Ga5As4Sb [R3m] was studied in SevenNet-0 (machine-learned potential) (remark: without LO-TO splitting), where its top zone-centre optical mode equals 217 1/cm.
Within rev-vdW-DF2, trigonal SrAu2Te2 [P-3m1] (remark: without LO-TO splitting) is found to have a top zone-centre optical mode of 129 1/cm.
Within MACE-MPA-0 (machine-learned potential), cubic NbNi3 [Pm-3m] (remark: without LO-TO splitting) is found to have a top zone-centre optical mode of 228 1/cm.
Within SevenNet-l3i5 (machine-learned potential), Fe2C [I4/mcm] (remark: without LO-TO splitting) is found to have a top zone-centre optical mode of 505 1/cm.
Within MACE-MPA-0 (machine-learned potential), Hf2NbRh6Zn3 [Immm] (-1.5% uniaxial strain along [010]) (remark: without LO-TO splitting) is found to have a top zone-centre optical mode of 205 1/cm.
Within DFT-r2SCAN, tetragonal Sc6CoNi3Zn2 [I4mm] (under biaxial strain of +1.6% in the (001) plane, other dimensions fixed) (remark: without LO-TO splitting) is found to have a top zone-centre optical mode of 269 1/cm.
tetragonal BaPdGa [P4/nmm] was studied in DFT-r2SCAN (remark: without LO-TO splitting), where its top zone-centre optical mode equals 176 1/cm.
monoclinic KAgZn3O4 [Cm] ((010) biaxial strain, ε = +0.8%) was studied in MACE-MPA-0 (machine-learned potential) (remark: without LO-TO splitting), where its top zone-centre optical mode equals 515 1/cm.
Within PET-MAD-S 1.6 (machine-learned potential), Ga2BAs3 [Imm2] (remark: without LO-TO splitting) is found to have a top zone-centre optical mode of 591 1/cm.
Within DFT-HSE06, Ni2CuSi [I4/mmm] (remark: without LO-TO splitting) is found to have a top zone-centre optical mode of 300 1/cm.
hexagonal Hf2N2Se [P63/mmc] ((0001) biaxial strain, ε = -0.75%) was studied in PET-OMat-S (machine-learned potential) (remark: without LO-TO splitting), where its top zone-centre optical mode equals 630 1/cm.
Within PET-OMAD-S (machine-learned potential), rhombohedral In2Al5P3As4 [R3m] (remark: without LO-TO splitting) is found to have a top zone-centre optical mode of 436 1/cm.
hexagonal WNi2 [P6/mmm] was studied in WC (remark: without LO-TO splitting), where its top zone-centre optical mode equals 349 1/cm.
cubic Li2NaZnF6 [Fm-3m] was studied in DFT-PBEsol (remark: without LO-TO splitting), where its top zone-centre optical mode equals 527 1/cm.
CdCuZn2 [P4/mmm] was studied in DFT-PBEsol (remark: without LO-TO splitting), where its top zone-centre optical mode equals 187 1/cm.
CdAt2 [R-3m] (at 1.5 GPa) was studied in PET-MAD-S 1.6+D3(BJ) (machine-learned potential) (remark: without LO-TO splitting), where its top zone-centre optical mode equals 134 1/cm.
Within EAM (force field), hexagonal Ti2CuAg3 [P-6m2] ((11-20) biaxial strain, ε = +0.75%) (remark: without LO-TO splitting) is found to have a top zone-centre optical mode of 283 1/cm.
Within DFT-PBEsol, Ca3Cu2Zn2P4 [P-3m1] (remark: without LO-TO splitting) is found to have a top zone-centre optical mode of 314 1/cm.
SrPtZn [P63/mmc] (on the lattice of BaPtZn) was studied in DFT-PBEsol (remark: without LO-TO splitting), where its top zone-centre optical mode equals 178 1/cm.
orthorhombic ordered W0.5Mo0.5Ru2Rh [Amm2] was studied in PET-OMAD-S (machine-learned potential) (remark: without LO-TO splitting), where its top zone-centre optical mode equals 259 1/cm.
Within DFT-PBEsol, monoclinic MoAs2 [C2/m] (pressure: 10 GPa) (remark: without LO-TO splitting) is found to have a top zone-centre optical mode of 342 1/cm.
Within PET-MAD-S 1.6 (machine-learned potential), rhombohedral ZnSnSb2 [R3m] (remark: without LO-TO splitting) is found to have a top zone-centre optical mode of 205 1/cm.
Within DFT-HSE06, BAl4AsSb4 [R3m] (remark: without LO-TO splitting) is found to have a top zone-centre optical mode of 588 1/cm.
rhombohedral ordered Ga0.8Al0.2N [R3m] was studied in PET-OMAD-S (machine-learned potential) (remark: without LO-TO splitting), where its top zone-centre optical mode equals 762 1/cm.